Task: estimate the PBEsol result for the (0 0 1) surface plane of alpha-Sr₂CrO₄ (12.5-Å-thick slab).
Answer: magnetization M 0.28 μB per atom

Task: estimate the r2SCAN0 result for ScAlIn₂O₆ (#146) (remark: doubtful: it includes the strain energy of another functional's geometry).
Answer: mixing energy relative to ScIn₃O₆ and ScAl₃O₆ in the R3 structure 35.34 meV per atom

Task: estimate the LDA result for the neutral point defect Ge_Mg (site 2 of 2) in Mg₂GeSiO₆ (#146) (40-atom simulation cell).
Answer: computed largest gap near EF 2.664 eV and computed energy separation between the highest filled and lowest empty states 2.664 eV

Task: estimate the PBEsol result for Ta₄WC₅ (#12).
Answer: density of states N(E) averaged over approximately EF ± 0.4 eV 0.352 states/eV per atom